Within dielectric-dependent r2SCAN hybrid on r2SCAN geometries, the Si vacancy at the vacancy-type Frank partial in silicon (Si) (#227) (Burgers vector 1/3⟨111⟩, line along ⟨110⟩, fault plane (111), core structure: 5/7 ring, with every atom fourfold, one defect per 15.4 Å of line) (remark: the same calculation in r2SCAN missed its lab check; may include the metastable core's own relaxation) is found to have a binding energy to the dislocation (positive if they attract, charge 0) of 2.91 eV.